Computed values

Cu2SeI2 (Pmmm, no. 47) / rev-vdW-DF2 / heat of formation: -0.2 eV atom⁻¹
Zn4Se3Te (P3m1) / GGA-PBE / heat of formation: -0.6 eV atom⁻¹